formula; system; method; remark; ω_harm [cm⁻¹]; ω_harm (D in place of H) [cm⁻¹]
hydrogen-terminated Si(001) 2×1 surface; band of the scissor of BH2 bonded to Ge and Si (one mode per cell) at the reacting site after the step BH3(g) + H* → BH2* + H2(g) (at a surface Ge atom next to Si), 2.4 nm² supercell; r2SCAN+rVV10; the product may have lower forms; 1084; 827